Simulation summary

formula; space group; system; theory; theoretical E_g [eV]
Au2GeO3; P21/m; -; HSE06+D3(BJ); 0.0
Ba3Ti2O7; Imm2; -1% biaxial strain in the (010) plane; HSE06; 3.5
HfSnSe2Te2; P3m1; on the lattice of HfTiSe2Te2; MGGAC; 0.0
NiCoFe2Mn; Fmm2, no. 42; -; r²SCAN; 0.0
Heusler Fe2MnSi; -; -; MS-B86bl; 0.0
C8H10BrNO; P-1; -; GW (G0W0 from r²SCAN); 5.5
W2N; P42/mnm; on the lattice of Ti2N; mBEEF; 0.0
Al6GaNP6; Cm, no. 8; -; HSE06; 1.7